Simulation summary

HSE06 run on missing O atom with N added, near the boundary of amorphous Al2O3 on amorphous SiO2, 1.2 Å into the a-Al2O3 from interface 1 (remark: one site in one model; shallow levels aren't counted; includes a wider rearrangement of the stack) finished: q(E_F = E_VBM), a-Al2O3 = 2 e, q at E_F = E_CBM of amorphous Al2O3 = -1 e